First-principles data

hybrid DFT (HSE06) gives Na5LiO6 (R32, rhombohedral) (remark: doubtful: the cell and its end members may not have kept one structure) an enthalpy of mixing ΔH_mix from the P-6m2 end members LiO and NaO of 70.56 meV atom⁻¹.
OFR2 predicts that NaLiO2 (P-6m2, hexagonal) (remark: doubtful: the cell and its end members may not have kept one structure) has an enthalpy of mixing ΔH_mix from the P-6m2 end members LiO and NaO of 178.8 meV atom⁻¹.
hybrid DFT (HSE06) predicts that NaLi2O3 (R32) (remark: doubtful: the cell and its end members may not have kept one structure) has an enthalpy of mixing ΔH_mix from the P-6m2 end members LiO and NaO of 112.6 meV atom⁻¹.